Within HSE06 defect levels and relaxation energies in a Poisson and trap-rate device model, three-coordinate oxygen vacancy neighboring tin and strontium in a 3 nm HfO$_{2}$ film with a 3 nm SiO$_{2}$ underlayer is found to have a memory window of 4.42 V, a log10 of the retention time in s of 7.97 and a log10 of the erase time in s of -0.378.